* the reaction CCCC(CF2)O* → CCCC(CF)O* + F* on Al-terminated θ-CuAl2(001): rev-vdW-DF2 C–F distance in the transition state, breaking bond 1.85 Å, imaginary frequency of the transition state (magnitude, rigid slab) 212 cm⁻¹, transition-state net Bader charge of the adsorbate -3.76 e, ZPE correction to the forward barrier -0.05 eV